Simulation summary

crystal	space group	system	method	remark	result	experiment
ordered CaInI1.5Cl1.5	Cm, monoclinic	-	vdW-DF-cx	-	volume 33.1 Å³/atom	-
ordered Hf0.75Zr0.25GeSb	I4mm, tetragonal	under 1 GPa pressure	PET-OMat-S (machine-learned potential)	-	volume 20.9 Å³/atom	-
La4Pt	P2/m	-	PBEsol	-	mean distance from the La site to its first shell of neighbours 2.879 Å	-
TaHf2CN2	I4mm, tetragonal	constrained to the Hf2ZrCN2 lattice	HSE06	-	calculated band gap 0.00 eV	-
Sn2VSe6	R-3, rhombohedral	-	PBEsol+DMFT	not the ground state	largest lasting moment of a d shell in the paramagnet 0.619 μB; largest instantaneous moment of a d shell 1.953 μB; mass enhancement of the quasiparticles 1.264	-
Ni5GeSn	P4/mmm, tetragonal	-	HSE06	-	lowest optical phonon at the zone centre (negative if imaginary) 114.3 cm⁻¹	-
AlGeP	P3m1, trigonal	constrained to the AlSiP lattice	HISS+SOC	-	calculated band gap 1.36 eV	-
Ga2InP3	I-4m2, tetragonal	biaxially strained by +1.2% in the (001) plane	DD-RSH-CAM	-	calculated band gap 1.90 eV	-
Sr3InO	Pm-3m	+1% biaxial strain in the (001) plane	HSE03	-	lowest optical phonon at the zone centre (negative if imaginary) 79.21 cm⁻¹	-
Sc3Na2CsSe6	Cm, monoclinic	-	PBEsol	-	volume 25.2 Å³/atom	-
Al2CS	P-4m2, tetragonal	[001], [110] shear strain component = +2.25%	r2SCAN	-	mean distance to the nearest neighbour 2.061 Å; shortest distance from S to its first shell of neighbours 2.333 Å; longest distance from S to its first shell of neighbours 2.360 Å	-
VSi	Pnma, orthorhombic	-	r2SCAN-L	-	volume 13.0 Å³/atom	-
Ta3NaLi2O9	P-3m1, trigonal	-	r2SCAN	-	volume 12.3 Å³/atom	-
ordered AlAs0.5Sb0.5	I-42d, tetragonal	biaxially strained by -1.2% in the (001) plane	DD-r2SCANH	-	calculated smallest direct gap 2.032 eV	-
B3GaN4	P3m1, trigonal	-	SevenNet-0 (machine-learned potential)	-	lowest optical phonon at the zone centre (negative if imaginary) 145.6 cm⁻¹	-
Al2Ga2P2BiSb	Pmm2, orthorhombic	-	HSE06	-	formation energy -0.29 eV/atom	-
Ag2CuMg3	P4/mmm, tetragonal	constrained to the Mg3AuAg2 lattice	r2SCAN+SOC	-	density of states within about 0.2 eV of the Fermi level 0.287 states/eV per atom	-
GaAuYMg	F-43m, cubic	-	PET-OMat-S (machine-learned potential)	-	formation energy -0.64 eV/atom	-
gallium(III) nitride	-	biaxially strained by +2% in the (10-10) plane	PBEsol+D3	-	calculated band gap 1.62 eV	unstrained GaN (2H, P63mc): band gap 3.4 eV
RhAsS	P213, cubic	-	LDA	-	volume 15.7 Å³/atom	-
Li2Ba2ZrS5	C2/m	-	PBEsol	-	bulk modulus 45 GPa	-
HgTl2PbBr4	C2/m	-2.25% biaxial strain in the (010) plane	SCAN0	-	calculated smallest direct gap 3.756 eV	-
MoSTe	Cm, monoclinic	-	PET-OMat-S+D3(BJ) (machine-learned potential)	-	volume 21.0 Å³/atom	-
GaPtRh2	P4/mmm, tetragonal	constrained to the Rh2PtSn lattice	r2SCAN	-	lowest optical phonon at the zone centre (negative if imaginary) 79.30 cm⁻¹	-